Calculated properties

Formula; Symmetry; Case; Functional; Optical constant n of the film at a wavelength of 193 nm; Imaginary refractive index k of the film at 193 nm
3C-silicon carbide; -; gap: G0W0, wavelength: 193, period: 100, width: 30, height: 300; r2SCAN with the gap of G₀W₀@r2SCAN, with independent particles; 3.61; 0.35
PdCuF4; C2/m, No. 12; gap: G0W0, wavelength: 193, period: 100, width: 30, height: 150; r2SCAN with the gap of VASP's G₀W₀@r2SCAN, with independent particles; 1.75; 0.18
Pb5V3O12; P63/m; gap: own, wavelength: 193, period: 100, width: 30, height: 150; r2SCAN, with independent particles; 2.62; 1.52
orthorhombic bismuth chromite; -; gap: HSE06, wavelength: 193, period: 100, width: 30, height: 225; r2SCAN+U with the gap of HSE06, with independent particles; 2.96; 1.81
InAuDy; P-62m, No. 189; gap: HSE06, wavelength: 193, period: 100, width: 30, height: 150; PBEsol, with independent particles; 1.24; 1.84
BaRhBi; C2/m; gap: HSE06, wavelength: 193, period: 40, width: 12, height: 150; r2SCAN, with independent particles; 1.52; 1.84
Ni3Cu2Se8; C2/m, No. 12; gap: HSE06, wavelength: 193, period: 100, width: 30, height: 225; r2SCAN, with independent particles; 1.94; 1.19
Ca3Rh4Ga4; I-43m; gap: HSE06, wavelength: 193, period: 100, width: 30, height: 150; PBEsol, with independent particles; 1.31; 1.57
BeY3Ge2; Pnma, No. 62; gap: HSE06, wavelength: 193, period: 100, width: 30, height: 150; r2SCAN+rVV10, with independent particles; 1.64; 2.23
Ti2SiAsTe2; P-4m2, No. 115; gap: HSE06, wavelength: 193, period: 100, width: 30, height: 150; r2SCAN+rVV10, with independent particles; 1.57; 2.07
Er2Na2B2TeO10; P21/c, No. 14; gap: G0W0, wavelength: 193, period: 100, width: 30, height: 150; r2SCAN with the gap of G₀W₀@r2SCAN, with independent particles; 1.95; 0.00
TaNiO4; I41md, No. 109; gap: own, wavelength: 193, period: 100, width: 30, height: 150; r2SCAN, with independent particles; 1.48; 1.25